DFT results

Compound; Symmetry; Functional; Remark; Enthalpy of formation [eV/atom]
ordered Sn₀.₂₅Ge₀.₇₅; #160; PET-OMAD-S (machine-learned potential); -; 0.05
InGa₄PAs₄; #8; DFT-r2SCAN; doubtful: it includes the strain energy of another functional's geometry; -0.43